DFT results

TiTaMnNi in F-43m, -1% biaxial strain in the (001) plane by HSE06 -> lowest optical-branch frequency at the BZ center (negative for an imaginary mode) 154.8 cm^-1
NbCoNiAl in F-43m, #216, pressure: 1.5 GPa by PBEsol -> electronic DOS in a window of about ±0.2 eV centered on the Fermi energy 0.999 states/eV per atom, average Fermi velocity 2.124 10⁵ m/s, spin polarization near the Fermi level -21.75 %, maximum local spin moment 0.489 μ_B
CuAl2-type FeGe₂, -1.6% [001] uniaxial strain by PET-OMat-S (machine-learned potential) -> total energy per atom referenced to zero strain 2.932 meV per atom, uniaxial stress (+ tensile, − compressive) -3.969 GPa
AlTaSe₄ in P2/c, #13 by HSEsol -> calculated VBM–CBM gap 0.00 eV
AuCu₄InSn₂ in Pmm2, #25 by PBEsol -> electronic DOS in a window of about ±0.4 eV centered on the Fermi energy 0.413 states/eV per atom, frequency of the highest optical mode at Γ in the computed cell 247.7 cm^-1
LiN₃ in C2/m, #12 by PET-OMat-S (machine-learned potential) -> V/N 11.1 A^3/atom
cubic BAs, (110)-plane biaxial strain: +1% by GFN1-xTB (tight binding) -> calculated smallest valence-to-conduction band gap at the same k-point 3.257 eV [experimental value: unstrained BAs (F-43m): smallest direct gap = 4.12 eV (298 K, ellipsometry)]
Sc4S in R-3m, at 0.5 GPa by MACE-MPA-0 (machine-learned potential) -> lowest optical-branch frequency at the BZ center (negative for an imaginary mode) 73.92 cm^-1